With PBEsol (partly with r²SCAN force constants) + T-matrix and Boltzmann transport, we obtain for a Cl-on-C substitution (ClC) in zinc-blende SiC (charge +1, no free-carrier scattering, 1e20 defects/cm³) (remark: the same calculation in r2SCAN missed its lab check on dopants that give free carriers; from a small supercell, whose images affect the defect strongly) a mean inverse phonon lifetime at 2 THz from the defect mass difference alone of 0.055 ns⁻¹, a mean inverse phonon lifetime at 3 THz from the defect mass difference alone of 0.32 ns⁻¹, a mean inverse phonon lifetime at 4 THz from the defect mass difference alone of 1.2 ns⁻¹, a mean inverse phonon lifetime at 6 THz from the defect mass difference alone of 12 ns⁻¹, a mean inverse phonon lifetime at 8 THz from the defect mass difference alone of 45 ns⁻¹ and a mean inverse phonon lifetime at 12 THz from the defect mass difference alone of 20 ns⁻¹.